- orthorhombic BeGePAs in #24: HSE06 calculated max. energy gap near E_F 1.394 eV, calculated energy separation between the highest filled and lowest empty states 1.394 eV
- hexagonal Nb4GaC3 in #194, P incorporated on the C sublattice (site 1 of 2), 16.7% P: PBEsol density of states within about 0.4 eV of the Fermi energy 0.396 states/eV per atom
- orthorhombic MoAl2 in #63, neutral O interstitial, 36-atom cell, Al-rich: HSE06 (remark: doubtful: it includes the strain energy of another functional's geometry) defect formation enthalpy ΔH_f -0.8 eV
- Ca2Zn3GaGe4 in C222, Hg substituting for Zn (4-fold site), 1 in 9: r²SCAN-L density of states within about 0.4 eV of the Fermi energy 0.219 states/eV per atom
- tetragonal Cs2NbSeCl5(100) slab in #107, 14.6 Å film: PBEsol ionisation energy 6.2 eV
- monoclinic potassium dititanate in #12, P incorporated on the O sublattice (next to 1 Ti), 1 in 20: r2SCAN ΔE_sub 5.8 eV
- tetragonal HfCrPt6 in #123: r2SCAN cell length a 3.957 Å, c-axis length 7.923 Å
- Ba4Mg4AsP3O2 in Amm2: r2SCAN volume 23 Å^3/atom